{"compound": "Ag2MnPdF6", "space_group": "#14", "method": "r2SCAN+U", "net magnetic moment [μB/atom]": 0.30}
{"compound": "Pd3SeS5", "space_group": "P21", "method": "HSE", "calculated least direct gap [eV]": 1.79}
{"compound": "Sc3Mg2NiSi3", "space_group": "#38", "method": "r²SCAN", "net magnetic moment [μB/atom]": 0.00}
{"compound": "ScCoAl5", "space_group": "#139", "method": "r²SCAN", "shear modulus [GPa]": 77, "Young's modulus [GPa]": 186}